Calculated properties

Q: What does LDA give for hexagonal TiMoS4 (space group P-6m2)?
A: The formation enthalpy is -1.24 eV/atom.

Q: What does PET-OMat-S (machine-learned potential) give for monoclinic Pt2PdNiSi4 (space group Pm)?
A: The formation enthalpy is -0.57 eV/atom.

Q: What does PET-OMat-S (machine-learned potential) give for cubic Rb2SeBr6 (space group Fm-3m)?
A: The formation enthalpy is -1.07 eV/atom.

Q: What does PBEsol give for Mg2Zn3O5 (space group Imm2)?
A: The formation enthalpy is -1.93 eV/atom.

Q: What does PBEsol give for orthorhombic MnPtPdNi (space group Pmmm)?
A: The formation enthalpy is -0.20 eV/atom.

Task: estimate the PBEsol result for tetragonal ordered Hf0.5Zr0.5O2 (space group P-421m).
Answer: formation enthalpy -3.56 eV/atom

Q: What does r2SCAN give for monoclinic HfSi3C2Ge2 (space group Pm) (remark: doubtful: it includes the strain energy of another functional's geometry)?
A: The formation enthalpy is 0.01 eV/atom.

Q: What does r2SCAN+D4 give for Ga3AlAs3Bi (space group Amm2)?
A: The formation enthalpy is -0.31 eV/atom.